{"formula": "ordered Cs0.5K0.5VN2", "sg": "F-43m, cubic", "xc": "DFT-HSE06", "lattice constant a [angstrom]": 8.225, "theoretical density [g/cm³]": 3.939, "avg. NN distance r_NN [angstrom]": 2.187, "mean V–neighbor distance (4 nearest neighbors) [angstrom]": 1.781}
{"formula": "TaMo4", "sg": "I4/m, tetragonal", "xc": "DFT-r2SCAN", "lattice constant a [angstrom]": 7.114, "unit cell dimension c [angstrom]": 3.181, "theoretical density [g/cm³]": 11.65, "avg. NN distance r_NN [angstrom]": 2.743, "mean Ta–neighbor distance (8 nearest neighbors) [angstrom]": 2.776}
{"formula": "ZrPdCuIn", "sg": "P4_2/mmc, tetragonal", "xc": "DFT-r2SCAN", "lattice constant a [angstrom]": 4.610, "unit cell dimension c [angstrom]": 6.473, "theoretical density [g/cm³]": 9.078, "avg. NN distance r_NN [angstrom]": 2.816, "mean Pd–neighbor distance (8 nearest neighbors) [angstrom]": 2.816}
{"formula": "WBO4", "sg": "I-4, tetragonal", "xc": "DFT-r2SCAN", "remark": "doubtful", "lattice constant a [angstrom]": 5.526}
{"formula": "RbBrCl2", "sg": "R-3m", "xc": "DFT-HSE06", "lattice constant a [angstrom]": 6.175, "unit cell dimension c [angstrom]": 11.71, "theoretical density [g/cm³]": 3.045, "avg. NN distance r_NN [angstrom]": 2.654, "mean Rb–neighbor distance (8 nearest neighbors) [angstrom]": 3.561}
{"formula": "ZrMnZn3Cu", "sg": "R3m, rhombohedral", "xc": "DFT-PBEsol", "lattice constant a [angstrom]": 4.950, "unit cell dimension c [angstrom]": 11.95, "theoretical density [g/cm³]": 7.974, "avg. NN distance r_NN [angstrom]": 2.588, "mean Cu–neighbor distance (6 nearest neighbors) [angstrom]": 2.451}
{"formula": "Ni2SnTe2", "case": "2D sheet, two layers, turned 180°, Te over Te", "xc": "r2SCAN+D3(BJ)", "lattice constant a [angstrom]": 3.818, "avg. NN distance r_NN [angstrom]": 2.541, "thickness d from the bottommost to the topmost atom [angstrom]": 14.09, "interlayer separation d (center to center) [angstrom]": 8.866}
{"formula": "MnPdAl2", "sg": "P4/mmm, tetragonal", "xc": "DFT-PBEsol", "lattice constant a [angstrom]": 2.825, "unit cell dimension c [angstrom]": 6.696, "theoretical density [g/cm³]": 6.693, "avg. NN distance r_NN [angstrom]": 2.587, "mean Pd–neighbor distance (12 nearest neighbors) [angstrom]": 2.706}